DFT results

At the r2SCAN level, Hf$_{5}$Co$_{4}$Ru (P4/mmm) shows a volume of 16.1 Å³/atom. According to r2SCAN shifted to the HSE06 gap + SOC, Cs$_{2}$NaAlBi$_{2}$ (Ibam) has a refractive index at 589 nm (along a) of 3.22, a refractive index at 589 nm (along b) of 3.12 and a refractive index at 589 nm (along c) of 3.56. According to r2SCAN+rVV10, AsSe6IF6 (P2/c) has an electrons per atom (filled shells, I 5p) of 4.8, a band centre from the valence band top (filled shells, I 5p) of -1.61 eV, an electrons per atom (filled shells, F 2p) of 5.6 and a band centre from the valence band top (filled shells, F 2p) of -4.49 eV. At the r2SCAN+rVV10 shifted to the HSE06 gap level, C12H13NO8 (P-1) shows a refractive index at long wavelengths of 1.70, an electronic permittivity of 2.88, a refractive index at 589 nm of 1.73, a birefringence at long wavelengths of 0.277, a birefringence at 589 nm of 0.316 and a Abbe number of 24. According to r2SCAN+U+rVV10, CsKVCl$_{6}$ (Cm) has a site moments (V) of 0.98 μB. According to r2SCAN, La3Cu3Zn8 (Immm) has an elastic constant (C11) of 131 GPa, an elastic constant (C12) of 60.1 GPa, an elastic constant (C13) of 44.1 GPa, an elastic constant (C22) of 99.5 GPa, an elastic constant (C23) of 67.6 GPa and an elastic constant (C33) of 100 GPa. At the r2SCAN+rVV10 level, TlSrAsS$_{4}$ (P2$_{1}$/m) shows a formation energy of -0.93 eV/atom. At the r2SCAN level, YMg2Al2 (I4/mmm) shows a formation energy of -0.22 eV/atom.